Calculated properties

At the r2SCAN on r2SCAN+rVV10 geometries level, an F atom (in F5Mo; bonded to Mo, and to In of the surface; F-Mo 1.93 Å, F-surface In 2.30 Å; one of 2 alike) of reacted MoF6 (split into F5MoO (with O from the slab, on In) and F (on In)) on uncovered (111) face of In<sub>2</sub>O<sub>3</sub> in its bixbyite form (surface concentration Γ = 0.56 nm⁻²) (remark: other products may be lower) shows a Q<sub>Bader</sub> of F (ground state) of -0.67 e.
According to rev-vdW-DF2, the reaction Co(Me-amd)2* → Co(CH3NC(CH2)NCH3)(Me-amd)* + H* on Si-terminated CoSi2(111) precovered with 16.1 Si per nm² (1.49 nm² cell, Me-amd: N,N'-dimethylacetamidinate) (remark: this method missed its lab check on clean surfaces' barriers) has a transition-state energy relative to the adsorbed reactant of 1.40 eV and a transition-state energy relative to the gas-phase reactant of -2.51 eV.
According to HSE06-D3(BJ)//r2SCAN+rVV10, the reaction O-H* + SiCl4 → O-SiCl3* + HCl (first ligand exchange) on hydroxylated wurtzite ZnO(0001), with 5.6 bridging OH per nm² (1.08 nm² cell) (remark: other bonds change too; the polar slab has an unscreened field) has a computed thin-slab band gap including surface states after the reaction and removal of any gaseous product of 2.90 eV, an E<sub>HOMO</sub> (slab, vs. vacuum, after reaction, any gas product removed) of -6.02 eV and a slab ε<sub>LUMO</sub> referenced to the vacuum level (after the step, any evolved gas removed) of -3.12 eV.
At the ωB97X-D3(BJ) level, the reaction TaI<sub>5</sub>(g) + SiH<sub>4</sub>(g) → Ta(SiH<sub>3</sub>)I<sub>4</sub>(g) + HI(g) shows a ΔS of reaction at 1 bar and 298 K of 14.9 J/(mol K).